Calculated properties

CrMoO5 [P-1, triclinic] by r²SCAN+U -> bulk modulus 37 GPa
LiBe4P3 [R-3m, rhombohedral] by AFQMC on cohesion (with the RPA's size correction) -> cohesive energy by AFQMC 3.76 eV per atom, share of the cohesive energy that comes from correlation 36 %
V2P (divanadium phosphide) [Amm2, orthorhombic], (0 1 1) face by r2SCAN meta-GGA -> surface energy 2.20 J/m2
SnW2Se6 [R-3m, rhombohedral] by r²SCAN+rVV10 -> density 7.47 g/cm³, energy above competing phases 148 meV/atom, cohesive energy 4.46 eV/atom
SrCoO2F [P-1], no spin by r²SCAN+U -> energy of formation -2.50 eV/atom
Sr2Au2SbAs [Pmmn, orthorhombic] by r²SCAN+rVV10 -> density 8.15 g/cm³, energy above competing phases 8 meV/atom, cohesive energy 3.91 eV/atom, states at Fermi level 0.03 per eV per atom
V2AuGe [I-4m2, tetragonal] by r2SCAN meta-GGA -> density 10.04 g/cm³, energy above competing phases 255 meV/atom, cohesive energy 4.23 eV/atom, states at Fermi level 0.80 per eV per atom
CuZnSiPSe2 [I-42d], light: 638, lifetime: 1, gap: HSE06, bands: semilocal by a photovoltaic cell's simulation (drift-diffusion, with HSE06's gap and AMSET on r²SCAN's bands) -> cell efficiency under the laser at 638 nm 49.4 %, open-circuit voltage under the laser at 638 nm 1.38 V, short-circuit current per watt under the laser at 638 nm 469 mA/W, fill factor under the laser at 638 nm 76 %
CaGaSb2 [Pbam, orthorhombic] by r2SCAN meta-GGA -> energy of formation -0.60 eV/atom
ScAl2N3 [Cmc21, orthorhombic] by G₀W₀@r²SCAN -> calculated least direct gap by G0W0 with spin-orbit coupling 4.85 eV, calculated excess of the least direct gap over the band gap by G0W0 with spin-orbit coupling 0.00 eV
Na2ZnH2O [Cmc21, orthorhombic] by derived from G₀W₀@HSE06 -> widening of HSE06's gap by G0W0 1.46 eV
YGe3N3 [C2, monoclinic] by r2SCAN meta-GGA -> net moment 0.00 μB/atom
Hf2CdB3 [R-3m, rhombohedral] by r2SCAN meta-GGA -> density 10.89 g/cm³, cohesive energy 6.22 eV/atom, states at Fermi level 0.15 per eV per atom
(N3S4)(NO3) [P21/c] by HSE06+D3 -> net moment 0.00 μB/atom
Ni7Fe10O24 [C2/m] by r2SCAN meta-GGA -> density 5.37 g/cm³, energy above competing phases 22 meV/atom, cohesive energy 5.06 eV/atom, states at Fermi level 0.24 per eV per atom
AlBN2 [I-42d, tetragonal] by r2SCAN meta-GGA -> density 3.43 g/cm³, energy above competing phases 275 meV/atom, cohesive energy 6.07 eV/atom